ThCr2Si2 in I4/mmm; DFT (PBE); magnetic moment 0.0 μB per atom
In2SiSe3 in P-1; r²SCAN+rVV10; magnetic moment 0.0 μB per atom
Mg2Ni2Si in Immm; r2SCAN meta-GGA; magnetic moment 0.0 μB per atom
LiY₂Rh₃ in R3̄m; r2SCAN meta-GGA; magnetic moment 0.0 μB per atom
CsLaO₂ in P3̄m1; r2SCAN meta-GGA; magnetic moment 0.0 μB per atom
EuNi₂Si₂ in I4/mmm; r2SCAN meta-GGA; magnetic moment 0.0 μB per atom
Li₂PbCl₆ in P3̄1m; r²SCAN+rVV10; magnetic moment 0.0 μB per atom
Ba₃LaBi₂ in Immm; DFT (PBE); magnetic moment 0.0 μB per atom
NaYIn₂Br₆ in P2₁/c; r2SCAN meta-GGA; magnetic moment 0.0 μB per atom
TlSr₂TaO₆ in R3; DFT (PBE); magnetic moment 0.0 μB per atom
EuO in Fm3̄m; HSE06 hybrid DFT; magnetic moment 3.5 μB per atom [lab value: saturation moment per atom = 3.38 μB (NaCl type, 4.2 K, magnetization)]
IrSeI in P63mc; vdW-DF3-opt2; magnetic moment 0.0 μB per atom
Na2HfF6 in P-1; r2SCAN meta-GGA; magnetic moment 0.0 μB per atom
Na₃TbCl₆ in P3̄c1; r²SCAN+rVV10 (remark: 4f moments left out); magnetic moment 0.0 μB per atom
Sr₂Al₆O₁₁ in Pnnm; r2SCAN meta-GGA; magnetic moment 0.0 μB per atom
Tb₂PtAl₆Si₄ in R3̄m; r2SCAN meta-GGA (remark: 4f moments left out); magnetic moment 0.0 μB per atom